Simulation summary

formula  space group  case  method  remark  result
H interstitial near the interface of fully strained Al0.25Ga0.75As on GaAs(001)  -  2.8 Å into the Al0.25Ga0.75As from interface 1, bonded to 1 As + 1 Ga at charge +1, bonded to 1 Al at charge -1  r2SCAN  one site in one model; one charge is only metastable; the same calculation in HSE06 missed its lab check  (0/-1) charge transition level above the VBM of GaAs -0.02 eV
w-AlN  -  K_Al, charge -1, spin 1/2, about Cs symmetry, nucleus: Al with 4 N at 1.87 to 1.90 Å, 4.48 Å from the atom with the most spin, mean of 2 alike  HSE06  -  Voronoi spin population of the atom 0.005 electrons; site-projected net spin of p character (PAW sphere) 0.003 electrons; d-projected spin magnetization within the atom's PAW sphere 0.001 electrons
surface step HCOOH* → HCO* + OH* on Ru (10-15) precovered by 1.8 (EtCp) per nm²  -  1.69 nm² of surface per periodic cell  optB88-vdW//rev-vdW-DF2  the same calculation in rev-vdW-DF2 missed its lab check on clean surfaces' barriers; an adsorbed state may be short-lived  barrier height from the adsorbed reactant to the transition state 0.45 eV
polar orthorhombic HfO2  Pca2_1  nearest-neighbor Ta_Hf–Sc_Hf pair, charge +1, spin 1/2, about C1 symmetry, nucleus: Sc with 7 O at 2.10 to 2.30 Å, part of the defect, 2.15 Å from the atom with the most spin  HSE06  not checked against measurements; the electron may be partly the host's own  e²qQ/h of ⁴⁵Sc -17.9 MHz; quadrupole asymmetry parameter 0.53
the reaction SiH3CH3* → SiH2CH3* + H* on Si-terminated CoSi2(111) precovered with 3.6 CO per nm²  -  1.12 nm² cell  r2SCAN+rVV10//rev-vdW-DF2  the same calculation in rev-vdW-DF2 missed its lab check on clean surfaces' barriers  barrier height from the adsorbed reactant to the transition state 0.52 eV; reverse Ea relative to isolated adsorbed products 1.32 eV; coverage-induced shift of the transition-state energy from its clean-surface value, both relative to the gas phase 0.20 eV
initially clean Cu(110) with 1.4 S atoms added per nm²  -  recoil ejection of S from the surface, one trajectory with 5.627 eV imparted along the outward normal to the topmost atom, S, held to the surface by 5 S-Cu bonds, 0.72 nm² surface cell at 0 K  r2SCAN molecular dynamics  -  atomic-sphere magnetic moment of the S at t = 9.2 fs 0.00 μ_B; atomic-sphere magnetic moment of the S at t = 19.82 fs 0.00 μ_B; atomic-sphere magnetic moment of the S at t = 33.22 fs 0.00 μ_B; atomic-sphere magnetic moment of the S at t = 48.09 fs 0.72 μ_B; atomic-sphere magnetic moment of the S at t = 71.66 fs 0.88 μ_B; atomic-sphere magnetic moment of the S at t = 101.38 fs 0.95 μ_B
gaseous V(SH)4  -  name: tetrakis(sulfanyl)vanadium  binary-encounter-Bethe (BEB) theory on Hartree-Fock orbitals with an ωB97M-V threshold  not checked against measurements; its ionization threshold is unsure  Maxwellian electron-impact ionization rate coefficient at Te = 2 eV 5.2e-16 m³/s; Maxwellian electron-impact ionization rate coefficient at Te = 3 eV 4.4e-15 m³/s
SiGe etching by aqueous OH⁻ plus N(CH3)4⁺ (cluster Ge(SiH3)2(OH)-SiH3, Ge-Si bond broken)  -  3 more waters included explicitly, 1 mol dm⁻³ etchant with its components already associated, proceeds associatively  r2SCAN-D4/SMD//B3LYP-D4  this method missed its lab check; the change with temperature is unreliable; ωB97M-V's barriers for Ge and SiGe are far above those from measured etch rates  log10 of the Eyring rate constant per bond (s⁻¹) at 80 °C and 1 M preassociated etchant -1.6
one He atom on free-standing monolayer 1H-MoTe2 with one Te vacancy in the upper face  -  at the transition state for passing through  r2SCAN+rVV10  -  widening of the pore, nearest-Te in-plane shift away from the guest, averaged 0.23 angstrom; maximum atomic displacement Δr_max within the membrane 0.28 angstrom; strain energy of the sheet 0.89 eV; M_tot (spin) 0.00 μ_B; magnitude of the largest atomic moment opposing the main one, in its PAW sphere 1.02 μ_B; μ_max (PAW sphere) 1.04 μ_B
HfO2/SiO2 on Si(110)  -  Si dangling bond (backed by three Si, a centre of the Pb family) near the interface, 0.6 Å into the Si from interface 4, the lower (110) face of Si against SiO2, total charge 0, reaction: Si• + H2 → Si-H + H  HSE06 + transition-state theory with a kT/h prefactor  one path at one site in one model; the released atom ends up bonded, not free; this method missed its lab check  log10 kf (kf in s⁻¹, ZPE-corrected) at 125 °C 2.1; log10 kf (kf in s⁻¹, ZPE-corrected) at 400 °C 6.7; decadic logarithm of the ZPVE-corrected rate constant of the reverse reaction in s⁻¹ at 125 °C 2.9; decadic logarithm of the ZPVE-corrected rate constant of the reverse reaction in s⁻¹ at 400 °C 7.2
solid Cr(C5H4Me)2  -  molecular crystal, space group P21/c, 4 formula units per primitive cell  r2SCAN-D4//rev-vdW-DF2  the same calculation in rev-vdW-DF2 missed its lab check on differences between like compounds; melting and decomposition are ignored; this method overstates metal-organics' vapor pressures, on average over tenfold  log10 vapour pressure (Pa) at 25 °C 1.6; log10 vapour pressure (Pa) at 75 °C 3.6; log10 vapour pressure (Pa) at 125 °C 5.1; T_sub at a vapor pressure of 1 Torr 311 K
a-InGaZnO (In:Ga:Zn = 1:4:1)  -  O atom (bonded to 3 Ga at 1.84 to 1.97 Å), quenched, defect-free, sample ID 7  LAK on r2SCAN geometries  such values missed their lab check; a learned potential made the glass  electric quadrupole coupling constant C_Q of the O-17 nucleus 4.42 MHz
bimolecular oxidative-addition reaction between MoI4(g) and H2(g) producing MoH2I4(g)  -  -  PBE0-D3(BJ)//ωB97X-D3(BJ)  the same calculation in ωB97M-V missed its lab check on transition metals' reaction enthalpies  298 K reaction enthalpy 100.0 kJ/mol
zinc blende GaN co-doped with 8.33% Zn and 8.33% Ge on the cation sites  -  zero external stress, random alloy modelled by one Ga40Zn4Ge4N48 SQS  r2SCAN+rVV10  -  effective number of nearest neighbors of Ga 4.0; d_mean(Ga), bond length 1.942 angstrom; effective number of nearest neighbors of Ge 4.0; d_mean(Ge), bond length 1.877 angstrom; effective number of nearest neighbors of Zn 4.0; d_mean(Zn), bond length 2.012 angstrom
Mo(110) with one threefold-site O atom per two top-layer Mo atoms (2×1 periodicity)  -  F atom (bonded to 2 Mo of the surface) of reacted ClF3 (split into Cl (on Mo) and 3 × F (on Mo)), surface coverage 0.89 nm⁻²  RPBE ΔSCF on r2SCAN+rVV10 geometries  its lab check passed, but had no case like this; other products may be lower  F 1s binding energy (referenced to the Fermi level, calibrated to one measured line) 684.10 eV
initially bare Si(100), with buckled dimers (p(2×2)), then modified (added H: 5.1 per nm²)  -  recoil ejection of H from the surface, kick along the outward normal to the H atom, which has 1 H-Si bond to the surface and is outermost, 1.18 nm² cell at 0 K  r2SCAN molecular dynamics  not checked against measurements  estimated residual outward kinetic energy of H after escape, for a recoil energy of 3.707 eV 0.09 eV; estimated residual outward kinetic energy of H after escape, for a recoil energy of 5.208 eV 1.64 eV
exchange reaction ScBr3(g) + BCl3(g) → ScBr2Cl(g) + BBrCl2(g)  -  -  collision-limit rate theory on ωB97M-V//ωB97X-D3(BJ)  not checked against measurements; no saddle was found, and the real rate may be far lower  common logarithm of an upper bound on the high-pressure-limit reaction probability per collision at 100 °C -0.7; common logarithm of an upper bound on the high-pressure-limit reaction probability per collision at 200 °C -0.5; common logarithm of an upper bound on the high-pressure-limit reaction probability per collision at 300 °C -0.3; common logarithm of an upper bound on the high-pressure-limit reaction probability per collision at 400 °C -0.2
Ga2O3 in the amorphous phase  -  Ga atom (bonded to 4 O at 1.82 to 1.96 Å), quenched, defect-free, sample ID 7  r2SCAN with semicore states  such values missed their lab check; a learned potential made the glass; the sign means little, as η is near 1  ⁷¹Ga quadrupole coupling C_Q (eQV_zz/h) -28.2 MHz
amorphous InGaZnO4 with a surface OH density of 6.9 nm⁻²  -  band of the Hf-O stretch of OH bonded to Hf and In (mixed with the In-O stretch of OH bonded to Hf and In; one mode per cell) at the reacting site after the step O-HfCl3* + H2O → O-HfCl2(OH)* + HCl (earlier: HfCl4 binds at O-H and loses Cl as HCl), cell covering 1.2 square nanometres  PBEsol  such values missed their lab check in r2SCAN+rVV10; one small patch, and a learned potential made the glass; other bonds also changed, which the equation doesn't show; the product may have lower forms; less sure, as it couples to atoms that were held  harmonic vibrational frequency 348 cm^-1
Hf2Si2O5N2 glass  -  reaction Hf-O + HCl → Hf-Cl + H-O of one molecule with one Hf-O bond, one typical scissile bond (2.22 Å), attack at Hf bearing 4 O and 2 N, leaving-group O attached to 1 Si and 2 Hf at 93° and 135° to the scissile bond  r2SCAN+rVV10  this method missed its lab check on reaction energies; a learned potential made the glass; other bonds change too; the search is unsure in glasses with a metal; the molecule splits at another bond first  free energy change of the reaction at 25 °C with every gaseous species at 1 bar 0.36 eV; free energy change of the reaction at 400 °C with every gaseous species at 1 bar 0.98 eV; free energy change of the reaction at 900 °C with every gaseous species at 1 bar 1.78 eV
Hf1 O4 Zr1  Pc  Si_Hf, net magnetization 0 μB (q = 0), 1 μB (q = -1), metastable geometry for q = -1  HSE06 + one-dimensional multiphonon theory  it has rearranged away from the named sites; from an extrapolated curve; such values missed their lab check badly, and real capture can be far faster  electron trapping cross-section at room temperature, direct multiphonon mechanism, trap charge 0 before capture 7.5e-16 cm²; electron trapping cross-section at 150 K, direct multiphonon mechanism, trap charge 0 before capture 3.7e-16 cm²; electron trapping cross-section at 450 K, direct multiphonon mechanism, trap charge 0 before capture 1.2e-15 cm²; nonradiative electron capture coefficient at room temperature, direct multiphonon emission, for a center initially in charge state 0 6.5e-09 cm³/s; local Arrhenius activation energy of the electron-capture cross-section σn at about 300 K, trap charge 0 before capture 0.03 eV
gallium zinc oxide (amorphous, 1 Ga per 5 Zn)  -  O atom (bonded to 1 Ga and 2 Zn at 1.81 to 1.93 Å), quenched, defect-free, sample ID 5  LAK on r2SCAN geometries  such values missed their lab check; a learned potential made the glass  electric quadrupole coupling constant C_Q of the O-17 nucleus 3.60 MHz
Co substituting for Ti at the coherent interface of C54 TiSi2(001) with O-terminated α-quartz SiO2(0001)  -  substituting for Ti 1.8 Å from the interface plane, one solute atom per 0.59 nm², matched at 1:1 surface cells, rotated by 0.1°, SiO2 strained by -2.9% and -3.4%, with a the shortest axis and c the longest  r2SCAN  not checked against measurements; an idealized interface, with no sites tried inside the SiO2  ΔE_seg from a substitutional site in bulk TiSi2 (negative = attractive) -0.90 eV
hexagonal La2O3(0001) with 11.6 HF nm⁻² adsorbed on the initially clean surface  -  simulation cell with a 1.20 nm² cross-section parallel to the surface  r2SCAN+rVV10  a rebuilt layer, which a real surface needn't reach  mean Bader atomic charge qB of added F bonded to 4 neighboring La, one or more of them over 0.6 Å higher than the F -0.83 e; mean F–La bond distance for added F coordinated to 4 La and lying more than 0.6 Å below at least one of them 2.506 angstrom
amorphous SiO2 with a surface OH density of 4.1 nm⁻²  -  band of the Si-O stretch of O bonded to Hf and Si (the lower in wavenumber of 2 such; 3 modes per cell) at the reacting site after the step O-H* + (O)2Hf(NEtMe)2* → (O)3Hf(NEtMe)* + HNEtMe (earlier: Hf(NEtMe)4 binds at O-H and loses NEtMe as HNEtMe, then the grafted group loses NEtMe as HNEtMe to another O-H), cell covering 1.5 square nanometres  rev-vdW-DF2  not checked against measurements; one small patch, and a learned potential made the glass; the product may have lower forms  infrared band strength per cell for out-of-plane polarisation 130 km/mol
α-GaN  -  nearest-neighbor Be_i–Fe_Ga pair, lowest-energy structure taken separately for each charge  r2SCAN  not checked against measurements  Ω_rel at q = 0 10.5 Å3; slope of the defect formation energy versus biaxial strain in the (001) plane (tensile positive) for charge state 0 -202 meV/%; strain derivative of the defect formation energy for uniaxial stress along [100] (tensile strain positive), charge state 0, minimum over defect orientations -68 meV/%; rate of change of the formation energy with uniaxial-stress tensile strain along [100], q = 0, highest value over orientations -68 meV/%
Ba-alloyed rock-salt SrO containing 2 Ba in place of Sr per 16 formula units  -  one quasi-random cell, stress-free, space group Fmmm, pseudocubic axes a ≤ b ≤ c  PBEsol on r2SCAN+rVV10 geometries  this method missed its lab check  high-frequency dielectric constant along a 3.93; high-frequency dielectric constant along b 3.93; clamped-ion dielectric constant in the c direction 3.93
oxygen vacancy in amorphous In–Ga–Zn–O (In:Ga:Zn = 3:1:1)  -  168-atom supercell, sample 4  HISS + transition-state theory with r2SCAN prefactors  a learned potential made the glass; not checked against measurements  log D (base 10, D in cm²/s) at 100 °C with EF pinned at the CBM and trapping in the 0 charge state -19.9; log D (base 10, D in cm²/s) at 200 °C with EF pinned at the CBM and trapping in the 0 charge state -15.7; log D (base 10, D in cm²/s) at 300 °C with EF pinned at the CBM and trapping in the 0 charge state -13.0; log D (base 10, D in cm²/s) at 400 °C with EF pinned at the CBM and trapping in the 0 charge state -11.1
a parallel bilayer of CdI2-type ZnBr2 on HfSe2 in AbC AbC stacking  -  sites lettered from the bottom, anions in capitals, strained to a common lattice  r2SCAN+rVV10  not checked against measurements; rough, as the fitted sliding curve is poor  interlayer shear phonon frequency with the layers treated as rigid 13.9 cm^-1
YF3(010) plus one YF3 unit  -  reaction Y* + F* + HCl(g) → YCl* + HF(g) at the added Y atom (originally bonded to 6 F), simulation cell with a 1.66 nm² cross-section parallel to the surface  ωB97M-V//r2SCAN+rVV10  not checked against measurements  energy change on ligand uptake 0.02 eV
indium gallium oxide (amorphous, 2 In per 1 Ga)  -  Ga atom (bonded to 4 O; 3.21 Å from the defect) at an O vacancy (charge 0; the missing O was bonded to 1 In and 2 Ga; nearest metals In at 1.5 Å, Ga at 1.9 Å, In at 3.2 Å, Ga at 3.2 Å and Ga at 3.4 Å)  HSE06 on r2SCAN geometries  such values missed their lab check; a learned potential made the glass; includes a lasting rearrangement of the glass  ⁷¹Ga quadrupole coupling C_Q (eQV_zz/h) 17.7 MHz
interstitial F at the metastable form of the coincidence interface of Al3Sc(111) with N-terminated wurtzite AlN(000-1)  -  area per solute 1.16 nm², supercell with 4:13 surface cells, rotation angle 13.9°, in-plane strains in AlN of 3.2% and 3.2%  r2SCAN  this method missed its lab check; an idealized interface, with no sites tried inside the AlN; the clean interface may be only metastable; the conductor would break within itself first; the fracture surfaces are metastable; includes a transfer of charge that parted faces wouldn't have  Rice-Wang strengthening energy per solute atom (positive = strengthening, negative = embrittling), solute remaining on the AlN surface 1.96 eV; solute effect on work of separation, ΔW_sep per unit area, solute on the AlN cleavage surface 0.27 J m-2